DFT results

Task: estimate the ωB97X-D3(BJ) result for the transition state of the gas-phase abstraction Sc(Me-amd)3 + H → Sc(CH3NC(CH2)NCH3)(Me-amd)2 + H2 (doublet path; Me-amd: N,N'-dimethylacetamidinate).
Answer: length of the C-H bond being cleaved 1.34 Å, Mayer bond order of the breaking C–H bond 0.49, interatomic distance of the nascent H-H bond 0.95 Å and Mayer bond order (MBO) of the H–H bond being formed 0.51

Q: What does ωB97X-D3(BJ) give for the gas-phase abstraction Rh(EtCp)(CO)2 + Br → Rh(cyclo[C(CHCH3)CHCHCHCH])(CO)2 + HBr?
A: The d(C-H) for the reacting bond of reactant 1 is 1.10 Å, the MBO(C–H) for the reacting bond in the first reactant is 0.94, the Rh Hirshfeld charge (first reactant) is 0.21 e and the Hirshfeld partial charge on C at the reaction center of the first reactant is -0.07 e.

Task: estimate the ωB97X-D3(BJ) result for the gas-phase abstraction Ti(N(CH3)2)2Cl2 + CH3 → Ti(CH3NCH2)(N(CH3)2)Cl2 + CH4.
Answer: d(C-H) for the reacting bond of reactant 1 1.11 Å, MBO(C–H) for the reacting bond in the first reactant 0.95, Ti Hirshfeld charge (first reactant) 0.45 e and Hirshfeld partial charge on C at the reaction center of the first reactant -0.05 e

Task: estimate the ωB97X-D3(BJ) result for the bound adduct of Sb(N(CH₃)₂)3 and O that precedes the gas-phase abstraction to Sb(CH₃NCH₂)(N(CH₃)₂)2 + OH (multiplicity = 3).
Answer: C–H distance (bond broken in the reaction) 1.10 Å, Mayer bond order of the C–H bond broken in the reaction 0.94, O-H bond distance (bond that forms during the reaction) 2.26 Å and MBO of the O–H bond that forms in the reaction 0.04